Computed values

## hexagonal diamond Si in P63/mmc
CHGNet 0.3.0 (machine-learned potential) results
elastic constant C44: 46.67 GPa
Poisson's ratio (Hill average): 0.266
Vickers hardness (empirical estimate): 7.075 GPa
longitudinal speed of sound in a polycrystal: 7.999 km/s
transverse speed of sound in a polycrystal: 4.519 km/s
elastic Debye temperature: 548.3 K
observed: Si (Fd-3m): microindentation hardness 1150 kgf/mm², longitudinal speed of sound 9 km/s (anisotropic), transverse speed of sound 5.34 km/s, Debye temperature 630 K; Si (phase not stated): Poisson's ratio 0.22 (isotropic average)

## LuInGa2O6 in P-3m1, no. 164, in the unit cell of ScInGa2O6
MACE-MPA-0 (machine-learned potential) results
elastic constant C44: 102.7 GPa
Poisson's ratio (Hill average): 0.322
longitudinal speed of sound in a polycrystal: 6.247 km/s
transverse speed of sound in a polycrystal: 3.204 km/s
elastic Debye temperature: 470.8 K

## LuGa2AlO6 in R3, no. 146
MACE-MPA-0+D3(BJ) (machine-learned potential) results
elastic constant C44: 81.29 GPa
Poisson's ratio (Hill average): 0.316
longitudinal speed of sound in a polycrystal: 6.556 km/s
transverse speed of sound in a polycrystal: 3.403 km/s
elastic Debye temperature: 520.6 K

## HfMoN2 in P-6m2
PET-OMat-S (machine-learned potential) results
elastic constant C44: 172.9 GPa
Poisson's ratio (Hill average): 0.246
longitudinal speed of sound in a polycrystal: 6.871 km/s
transverse speed of sound in a polycrystal: 3.985 km/s
elastic Debye temperature: 593.2 K

## Bi2RuLaO6 in R3, no. 146
MACE-MPA-0 (machine-learned potential) results
elastic constant C44: 31.55 GPa
Poisson's ratio (Hill average): 0.411
longitudinal speed of sound in a polycrystal: 3.727 km/s
transverse speed of sound in a polycrystal: 1.446 km/s
elastic Debye temperature: 196.3 K

## PbYGaO4 in I4mm, no. 107
MACE-MPA-0+D3(BJ) (machine-learned potential) results
elastic constant C44: 80.58 GPa

## Sn3TiS2Se6 in P-3m1
PET-OMAD-S+D3(BJ) (machine-learned potential) results
elastic constant C44: 18.29 GPa
Poisson's ratio (Hill average): 0.267

## NiBe in Pm-3m
DFT (PBE) results
elastic constant C44: 136.9 GPa
Drude plasma energy (mean over directions): 6.460 eV
resistivity times mean free path, ρλ (mean over directions): 6.753 10⁻¹⁶ Ω m²
Poisson's ratio (Hill average): 0.284
longitudinal speed of sound in a polycrystal: 6.947 km/s
transverse speed of sound in a polycrystal: 3.815 km/s

## ScInN2 in R-3m
SevenNet-0 (machine-learned potential) results
elastic constant C44: 71.33 GPa

## In4ClI3 in P3m1, no. 156
DFT (LDA) results
remark: doubtful
elastic constant C44: 9.81 GPa
Poisson's ratio (Hill average): 0.336

## GaAlP2 in R3m, no. 160, in the unit cell of GaAlAs2
PET-OMat-S+D3(BJ) (machine-learned potential) results
elastic constant C44: 40.68 GPa
Poisson's ratio (Hill average): 0.138
longitudinal speed of sound in a polycrystal: 6.101 km/s
transverse speed of sound in a polycrystal: 3.955 km/s
elastic Debye temperature: 455.2 K

## SnGe3Se3Te in P4/mmm, no. 123
MACE-MPA-0 (machine-learned potential) results
elastic constant C44: 14.46 GPa
Poisson's ratio (Hill average): 0.284
longitudinal speed of sound in a polycrystal: 3.978 km/s
transverse speed of sound in a polycrystal: 2.185 km/s
elastic Debye temperature: 247.7 K